DFT results

(01-15) PbMgF₆ surface (R-3) / DFT (r2SCAN) (remark: perhaps lowered by a distortion) / γ_surf 0.56 J m⁻²
(10-11) Zr₂SnC MAX phase surface / DFT (r2SCAN) / γ_surf 1.76 J m⁻²
(010) TaAsO₄ surface (Pnna) / DFT (r2SCAN) / γ_surf 0.01 J m⁻²
(116) chalcopyrite MgSiAs₂ surface / DFT (r2SCAN) / γ_surf 0.86 J m⁻²
(110) Mg₃NF₃ surface (Pm-3m) / DFT (r2SCAN) / γ_surf 1.40 J m⁻²
(103) Ti₅Si₂Sb surface (I4/mcm) / DFT (PBEsol) / γ_surf 2.10 J m⁻²
(10-1) BaPd₂Se₄ surface (P2₁/m) / DFT (r2SCAN) / γ_surf 0.55 J m⁻²
(102) PbS₃ surface (P2₁/m) / r2SCAN+rVV10 / γ_surf 0.25 J m⁻²